## La2Pt2Al (C2/c)
r2SCAN results
C44: 27.1 GPa
C55: 33.3 GPa
C66: 38.8 GPa
C15: -3.5 GPa
C25: 3.5 GPa
C35: -2.7 GPa

## Ag2ZnF6 (P21/c)
r2SCAN results
C11: 111 GPa
C12: 45.7 GPa
C13: 47.4 GPa
C22: 44.8 GPa
C23: 39.8 GPa
C33: 59.5 GPa

## YAg2ScS4 (P2/m)
r2SCAN results
remark: elastically unstable
C11: 129 GPa
C12: 52.8 GPa
C13: 48.7 GPa
C22: 144 GPa
C23: 55.7 GPa
C33: 88.3 GPa

## BaAu2GeSe4 (I222)
r2SCAN+rVV10 results
C44: 5.1 GPa
C55: 12.0 GPa
C66: 16.7 GPa

## Sc4Zn2In5 (P2/m)
r2SCAN results
C44: 63.2 GPa
C55: 27.8 GPa
C66: 69.8 GPa
C15: -17.4 GPa
C25: -0.3 GPa
C35: 8.7 GPa

## Ru4Al3Si (P4/mmm)
r2SCAN results
C11: 400 GPa
C12: 162 GPa
C13: 155 GPa
C33: 384 GPa
C44: 129 GPa
C66: 132 GPa

## Ca2MnSbO6 (P21/m)
r2SCAN+U results
C46: 4.0 GPa

## Ba2SrCaO4 (P2/m)
r2SCAN results
C44: 49.9 GPa
C55: 50.8 GPa
C66: 43.8 GPa
C15: -3.7 GPa
C25: 3.2 GPa
C35: -0.2 GPa

## Ca(H2SO4)2(HSO4)2 (P-1)
r2SCAN+rVV10 results
C24: 6.3 GPa
C25: 6.5 GPa
C26: 1.6 GPa
C34: 2.4 GPa
C35: -3.2 GPa
C36: 4.2 GPa

## YInTe2 (C2/m)
r2SCAN+rVV10 results
C11: 38.5 GPa
C12: 13.8 GPa
C13: 21.8 GPa
C22: 53.2 GPa
C23: 16.9 GPa
C33: 59.1 GPa

## HoCu2Si2 (I4/mmm)
r2SCAN results
C11: 227 GPa
C12: 60.4 GPa
C13: 88.7 GPa
C33: 223 GPa
C44: 96.3 GPa
C66: 69.4 GPa

## Na2O2·8H2O (C2/c)
r2SCAN+rVV10 results
C11: 56.0 GPa
C12: 26.7 GPa
C13: 22.3 GPa
C22: 59.5 GPa
C23: 20.6 GPa
C33: 37.8 GPa

## Fe11O12 (P-1)
r2SCAN+U results
C11: 258 GPa
C12: 128 GPa
C13: 135 GPa
C22: 285 GPa
C23: 119 GPa
C33: 247 GPa

## C25H28O4 (P1)
r2SCAN+rVV10 results
C44: 7.7 GPa
C55: 3.5 GPa
C66: 5.1 GPa
C14: 0.3 GPa
C15: 0.8 GPa
C16: -0.8 GPa

## gamma-BaAlF5 (P21)
r2SCAN results
C46: 3.6 GPa

## Y3Ga9Al2 (Immm)
r2SCAN results
C11: 131 GPa
C12: 61.1 GPa
C13: 61.7 GPa
C22: 119 GPa
C23: 54.7 GPa
C33: 110 GPa

## Sc8C2O (C2/m)
r2SCAN results
C11: 168 GPa
C12: 58.9 GPa
C13: 41.5 GPa
C22: 170 GPa
C23: 46.6 GPa
C33: 169 GPa

## hcp Pr (P63/mmc)
r2SCAN results
C11: 46.1 GPa
C12: 17.2 GPa
C13: 11.4 GPa
C33: 33.4 GPa
C44: 11.3 GPa

## CuCoV2O7 (P1)
r2SCAN+U results
C24: -3.1 GPa
C25: 18.1 GPa
C26: 21.7 GPa
C34: -14.8 GPa
C35: 36.0 GPa
C36: 6.5 GPa

## Tb6RhBr10 (P-1)
r2SCAN+rVV10 results
C11: 49.1 GPa
C12: 11.1 GPa
C13: 9.0 GPa
C22: 47.9 GPa
C23: 15.5 GPa
C33: 41.7 GPa

## TiIrSn (Cm)
r2SCAN results
C44: 66.3 GPa
C55: 63.8 GPa
C66: 62.8 GPa
C15: 30.2 GPa
C25: 8.0 GPa
C35: 14.2 GPa

## Fe3Cr2Sb(PO4)6 (P1)
r2SCAN+U results
C45: 4.1 GPa
C46: -2.0 GPa
C56: -4.7 GPa

## MnWO3 (R-3)
r2SCAN+U results
C11: 257 GPa
C12: 151 GPa
C13: 115 GPa
C33: 209 GPa
C44: 43.9 GPa
C14: 5.9 GPa

## monoclinic CaGe2O5
r2SCAN results
remark: elastically unstable
C11: 207 GPa
C12: 83.5 GPa
C13: 75.9 GPa
C22: 311 GPa
C23: 101 GPa
C33: 284 GPa